Computed values

## NaCl-type holmium mononitride
r²SCAN results
electron DOS mass mde: 0.56 m_e
conduction-band effective DOS at 300 K: 1.1e+19 per cm³
effective hole mass: 0.47 m_e
hole DOS effective mass: 1.2 m_e
effective density of states at the valence band edge at 300 K: 3.2e+19 per cm³
valence-band separation Ev1 − Ev2: 0.00 eV

## Ho5Si3B (P6_3/mcm)
r²SCAN results
density: 7.78 g/cm³